DFT results

1. CsLiGeF6 in C2: HSE06 energy at which optical absorption first reaches 10 per micrometre 9.342 eV, reflectance R at λ = 589 nm 2.582 %, refractive index n (λ = 589 nm) 1.383, extinction coefficient at 589 nm 0.000, refractive index n (λ = 193 nm) 1.449, extinction coefficient at 193 nm 0.000
2. InGa2Al5N8 in C222: r²SCAN energy at which optical absorption first reaches 10 per micrometre 4.346 eV, reflectance R at λ = 589 nm 14.90 %, refractive index n (λ = 589 nm) 2.257, extinction coefficient at 589 nm 0.000, refractive index n (λ = 193 nm) 2.913, extinction coefficient at 193 nm 0.848
3. Sr2OsRhO6 in R-3: r²SCAN energy at which optical absorption first reaches 10 per micrometre 1.351 eV, reflectance R at λ = 589 nm 39.50 %, refractive index n (λ = 589 nm) 2.359, extinction coefficient at 589 nm 2.077, refractive index n (λ = 193 nm) 1.705, extinction coefficient at 193 nm 0.860
4. MgZn3Cd2S4Se2 in P1, No. 1: HSE06 energy at which optical absorption first reaches 10 per micrometre 4.270 eV, reflectance R at λ = 589 nm 15.97 %, refractive index n (λ = 589 nm) 2.332, extinction coefficient at 589 nm 0.000, refractive index n (λ = 193 nm) 2.533, extinction coefficient at 193 nm 1.502
5. Ag3TeSe3F in R3m: M06-HF energy at which optical absorption first reaches 10 per micrometre 7.004 eV, reflectance R at λ = 589 nm 10.90 %, refractive index n (λ = 589 nm) 1.986, extinction coefficient at 589 nm 0.000, refractive index n (λ = 193 nm) 2.521, extinction coefficient at 193 nm 0.000
6. CaAgAuSiS4 in C2, No. 5: HSE06 energy at which optical absorption first reaches 10 per micrometre 3.554 eV, reflectance R at λ = 589 nm 19.08 %, refractive index n (λ = 589 nm) 2.551, extinction coefficient at 589 nm 0.001, refractive index n (λ = 193 nm) 2.402, extinction coefficient at 193 nm 1.477
7. In2Ga3BAs6 in Pm, No. 6: PBEsol0 energy at which optical absorption first reaches 10 per micrometre 2.714 eV, reflectance R at λ = 589 nm 31.09 %, refractive index n (λ = 589 nm) 3.516, extinction coefficient at 589 nm 0.128, refractive index n (λ = 193 nm) 2.073, extinction coefficient at 193 nm 3.006
8. Sr2SnPbH12 in R-3, No. 148: r2SCAN-L energy at which optical absorption first reaches 10 per micrometre 2.341 eV, reflectance R at λ = 589 nm 24.07 %, refractive index n (λ = 589 nm) 2.902, extinction coefficient at 589 nm 0.249, refractive index n (λ = 193 nm) 1.711, extinction coefficient at 193 nm 1.585
9. cotunnite-type zirconium(IV) oxide: PBEsol energy at which optical absorption first reaches 10 per micrometre 4.573 eV, reflectance R at λ = 589 nm 20.01 %, refractive index n (λ = 589 nm) 2.619, extinction coefficient at 589 nm 0.000, extinction coefficient at 193 nm 1.492; vs expt.: ZrO2 (phase not stated): refractive index 2.2 (mean index)
10. BaSrAgSb in F-43m, No. 216: PBEsol energy at which optical absorption first reaches 10 per micrometre 0.474 eV, reflectance R at λ = 589 nm 39.16 %, refractive index n (λ = 589 nm) 3.384, extinction coefficient at 589 nm 1.740, refractive index n (λ = 193 nm) 0.933, extinction coefficient at 193 nm 1.625
11. Ca2Pb4Se3S3 in Pmmm, No. 47: r²SCAN energy at which optical absorption first reaches 10 per micrometre 2.297 eV, reflectance R at λ = 589 nm 35.02 %, refractive index n (λ = 589 nm) 3.878, extinction coefficient at 589 nm 0.282, refractive index n (λ = 193 nm) 1.333, extinction coefficient at 193 nm 2.103
12. InGaO3 in Cmc21: rev-vdW-DF2 energy at which optical absorption first reaches 10 per micrometre 3.067 eV, reflectance R at λ = 589 nm 14.66 %, refractive index n (λ = 589 nm) 2.232, extinction coefficient at 589 nm 0.123, refractive index n (λ = 193 nm) 2.018, extinction coefficient at 193 nm 0.765
13. wurtz-stannite Ag2HgGeS4 in Pmn21: HSE06 energy at which optical absorption first reaches 10 per micrometre 3.068 eV, reflectance R at λ = 589 nm 19.73 %, refractive index n (λ = 589 nm) 2.585, extinction coefficient at 589 nm 0.174, refractive index n (λ = 193 nm) 2.379, extinction coefficient at 193 nm 1.226
14. Zn2SnSe2S2 in P2, No. 3: HSE06 energy at which optical absorption first reaches 10 per micrometre 3.262 eV, reflectance R at λ = 589 nm 19.87 %, refractive index n (λ = 589 nm) 2.604, extinction coefficient at 589 nm 0.101, refractive index n (λ = 193 nm) 2.538, extinction coefficient at 193 nm 1.859
15. ordered Cd0.2Zn0.8O in I-4, No. 82: PBEsol energy at which optical absorption first reaches 10 per micrometre 2.084 eV, reflectance R at λ = 589 nm 14.47 %, refractive index n (λ = 589 nm) 2.092, extinction coefficient at 589 nm 0.473, refractive index n (λ = 193 nm) 1.987, extinction coefficient at 193 nm 0.587
16. ordered GeSe0.25Te0.75 in Pm, No. 6: HLE16 (remark: doubtful) energy at which optical absorption first reaches 10 per micrometre 0.852 eV
17. In2Ga2Te5S in Cm: rev-vdW-DF2 energy at which optical absorption first reaches 10 per micrometre 1.317 eV, reflectance R at λ = 589 nm 40.73 %, refractive index n (λ = 589 nm) 3.852, extinction coefficient at 589 nm 1.566, refractive index n (λ = 193 nm) 1.188, extinction coefficient at 193 nm 2.231
18. Zn2SnS4 in P-42m, No. 111: HSEsol energy at which optical absorption first reaches 10 per micrometre 3.513 eV, reflectance R at λ = 589 nm 18.84 %, refractive index n (λ = 589 nm) 2.534, extinction coefficient at 589 nm 0.000, refractive index n (λ = 193 nm) 3.002, extinction coefficient at 193 nm 1.847
19. Na6S2O9 in I4/mmm: r²SCAN energy at which optical absorption first reaches 10 per micrometre 5.442 eV, reflectance R at λ = 589 nm 4.604 %, refractive index n (λ = 589 nm) 1.546, extinction coefficient at 589 nm 0.000, refractive index n (λ = 193 nm) 1.653, extinction coefficient at 193 nm 0.055
20. ordered Sc0.25Ga0.75N in P-43m, No. 215: PBEsol energy at which optical absorption first reaches 10 per micrometre 3.479 eV, reflectance R at λ = 589 nm 21.74 %, refractive index n (λ = 589 nm) 2.747, extinction coefficient at 589 nm 0.000, refractive index n (λ = 193 nm) 2.198, extinction coefficient at 193 nm 2.213
21. CoRh3As4S4 in R3, No. 146: DSH energy at which optical absorption first reaches 10 per micrometre 2.248 eV, reflectance R at λ = 589 nm 44.87 %, refractive index n (λ = 589 nm) 5.056, extinction coefficient at 589 nm 0.100, refractive index n (λ = 193 nm) 1.736, extinction coefficient at 193 nm 2.669
22. Al3Ga3PAs5 in R3, No. 146: r2SCANh energy at which optical absorption first reaches 10 per micrometre 3.177 eV, reflectance R at λ = 589 nm 28.04 %, refractive index n (λ = 589 nm) 3.250, extinction coefficient at 589 nm 0.051, refractive index n (λ = 193 nm) 1.966, extinction coefficient at 193 nm 3.057
23. Bi7SbO4S8 in I4mm, No. 107: HSE06+D3(BJ) energy at which optical absorption first reaches 10 per micrometre 1.861 eV, reflectance R at λ = 589 nm 41.86 %, refractive index n (λ = 589 nm) 4.474, extinction coefficient at 589 nm 0.905, refractive index n (λ = 193 nm) 1.493, extinction coefficient at 193 nm 2.464
24. Zn3TeSe2 in I212121, No. 24: mBJ energy at which optical absorption first reaches 10 per micrometre 3.161 eV, reflectance R at λ = 589 nm 26.67 %, refractive index n (λ = 589 nm) 3.133, extinction coefficient at 589 nm 0.095, refractive index n (λ = 193 nm) 1.678, extinction coefficient at 193 nm 2.213